r2SCAN molecular dynamics run on initially bare TiN(111), ending in Ti, then modified (N replaced by 3 Cl: 3.2 per nm²), recoil ejection of Cl from the surface, single trajectory, topmost Cl bonded to 3 Ti atoms of the slab and given 5.047 eV of kinetic energy along the outward normal, 0.93 nm² supercell, T = 0 K finished: atomic-sphere magnetic moment of the Cl at t = 107.48 fs = 0.36 μB